Calculated properties

Task: estimate the B3LYP-D4/C-PCM with 12 explicit outer waters result for [Pd(C3H4N2)2(H2O)2]2+ (solvent: water) (square planar, singlet, ligand bound by 2 ring N, protonated at ring N ×2; ligand, in any protonation state: pyrazole).
Answer: average Pd–N bond distance to the ligand ring 1.993 Å, mean Pd–O(aqua) distance 2.062 Å, number of hydrogen bonds donated to outer-sphere water molecules 6 and number of hydrogen bonds donated to the solute by outer-shell water molecules 1